Q: What does PBEsol on HSE06 geometries give for Cd_i in c-Si (charge +1, spin 1/2, about Td symmetry, nucleus: Si with 4 Si at 2.36 Å, 7.08 Å from the atom with the most spin, mean of 4 alike) (remark: this charge is never the stable one; probably depends on the cell's size)?
A: The Voronoi atomic spin population ρ is 0.002 electrons.